{"formula": "(101)-oriented alpha-cristobalite SiO2 with 4.9 Q3 Si-OH surface sites per nm²", "case": "band of the bend of OH bonded to Hf and Si (one mode per cell) at the reacting site after the step O-SiMe3* + HfCl4 → O-HfCl3* + SiMe3Cl (earlier: SiMe3(NMe2) binds at O-H and loses NMe2 as HNMe2), 1.6 nm² cell", "xc": "DFT-PBEsol", "remark": "not checked against measurements; the product may have lower forms; rough, from few k-points", "IIR per cell (in-plane, x + y) [km/mol]": 120}